We ran PBEsol on randomly located nitrogen vacancy defects (V_N) in cubic TiN (Fm-3m, No. 225) (12.0 defects per 100 lattice sites, i.e. 24% of the N sublattice) and found that its shortest distance from N to the nearest N is 2.93 Å, its shortest distance from N to the nearest Ti is 2.00 Å and its shortest distance from Ti to the nearest Ti is 2.80 Å.